Relaxed structures from a DFT study of a free-standing 1.24 nm thick (100) film of CoSi2 (Fm-3m); 9 atomic layers, both faces Si-terminated, with 7.1 O atoms/nm² adsorbed in an ordered layer on the top face

They can include metastable forms, forms that only their symmetry keeps from distorting, and reference structures, such as a clean host or a free molecule. Many lattices were held, and may come from another functional.

A film (4 Co, 1 O and 10 Si atoms), relaxed in PBEsol:
15
Lattice="3.757 0 0 0 3.757 0 0 0 25.6" pbc="T T F"
Si 0.021 1.858 7.372
Si 1.903 3.739 7.372
Co 1.901 1.859 8.679
Si 0.023 1.851 10.006
Si 1.908 3.737 10.006
Co 0.033 3.727 11.328
Si 0.033 1.85 12.669
Si 1.91 3.727 12.669
Co 1.913 1.847 14.019
Si 0.046 1.831 15.327
Si 1.928 3.714 15.326
Co 0.049 3.71 16.742
Si 0.131 1.832 17.976
Si 1.927 3.627 17.976
O 1.259 2.499 19.113

A film (4 Co, 1 O and 10 Si atoms), relaxed in r2SCAN:
15
Lattice="3.757 0 0 0 3.757 0 0 0 25.6" pbc="T T F"
Si 1.813 0 7.515
Si 3.686 1.884 7.515
Co 1.808 1.879 8.818
Si 1.814 0.001 10.149
Si 3.686 1.885 10.149
Co 3.693 0.008 11.47
Si 3.683 1.884 12.815
Si 1.813 3.754 12.815
Co 1.805 1.876 14.165
Si 1.814 0.007 15.461
Si 3.693 1.885 15.461
Co 3.686 0.001 16.894
Si 1.804 0.102 18.11
Si 0.031 1.875 18.11
O 1.127 1.199 19.257

A film (4 Co, 1 O and 10 Si atoms, net moment 0.7 μB), relaxed in r2SCAN:
15
Lattice="3.757 0 0 0 3.757 0 0 0 25.6" pbc="T T F"
Si 1.813 0.001 7.516
Si 3.687 1.884 7.516
Co 1.809 1.881 8.817
Si 1.814 0.002 10.15
Si 3.687 1.885 10.15
Co 3.693 0.007 11.47
Si 3.68 1.885 12.813
Si 1.814 3.752 12.813
Co 1.802 1.873 14.177
Si 1.803 0 15.461
Si 3.685 1.874 15.461
Co 3.656 3.728 16.937
Si 1.791 0.107 18.099
Si 0.035 1.863 18.099
O 1.186 1.257 19.229
